RS-DDH gives Mg₂NiO₄ (Cmmm, No. 65) (on the lattice of Mg2PdO4) a calculated minimum direct energy gap of 2.960 eV. PBEsol predicts that CsRbLiSb (P2₁/m, No. 11) has a calculated minimum direct energy gap of 1.015 eV.